First-principles data

With r2SCAN + SOC, we obtain for p-type conduction in tetragonal inverse spinel Mg2SnO4 a peak τ-scaled power factor σS²/τ at 600 K of 21 ×10¹⁰ W/(m K² s) and a peak τ-scaled power factor σS²/τ at 900 K of 23 ×10¹⁰ W/(m K² s).
Calculations on Hf6MnAl2 (space group P-62m, No. 189) with r2SCAN + SOC yield an orbital magnetic moment of manganese with spins along c of -0.032 μ_B.
Calculations on interstitial As in Ag2VO2(AsO4) (space group P-1) with r2SCAN with HSE06 band edges (remark: further charges may be stable) yield a number of unpaired electrons per defect of charge +2 of 1.
Calculations on Ba6AgAu2 (space group Pnnm) with r2SCAN yield an EFG V_zz (Au) of -2.10 ×10²¹ V/m², an EFG asymmetry parameter η at the Au site of 0.56, an Au quadrupolar coupling magnitude of 27.8 MHz and a frequency of the uppermost Au NQR line of 14.6 MHz.
With r2SCAN with HSE06 band edges, we obtain for Nb at the Te position in K2TeO3 (space group P-3, No. 147) (at the allowed chemical potentials that minimize its formation energy) a defect formation energy E^f for a mid-gap Fermi level of 1.46 eV.
Calculations on Ga2CrTe4 (space group P-3m1, No. 164) with r2SCAN+rVV10 yield a ratio of bulk modulus to shear modulus of 2.47.
With r2SCAN, we obtain for chalcopyrite CuBSe2 (space group I-42d) a polaron mass for holes of 0.54 mₑ.
With r2SCAN, we obtain for NaCu2(SeO4)2(OH)2 (space group C2/m, No. 12) a magnetic moment of 0.06 μB/atom.
With r2SCAN+rVV10 with HSE06 band edges, we obtain for the cubic NbO(110)/rhombohedral GeTe(11-20) interface (remark: this method failed a lab check: a barrier's change between two metals on one substrate) an n-type Schottky barrier height of 0.14 eV and a p-type Schottky barrier height of 0.46 eV.
With HSE06 + SOC, we obtain for Al0.375Ga0.625N/In0.25Al0.75N on GaN(0001) (remark: the electron barrier from the first layer into the second missed its lab check) a conduction band discontinuity ΔE_c (positive if higher in the second layer) of -0.376 eV.
Calculations on NiMnTeS (space group R3m, No. 160) with r2SCAN + SOC yield a tellurium orbital moment m_orb for S ∥ a of 0.014 μ_B and a sulfur orbital moment m_orb for S ∥ a of -0.006 μ_B.
With r2SCAN, we obtain for HfAuZn2 (space group Cmcm, No. 63) an EFG asymmetry parameter η at the Hf site of 0.39, an EFG V_zz (Au) of 25.0 ×10²¹ V/m² and an EFG asymmetry parameter η at the Au site of 0.23.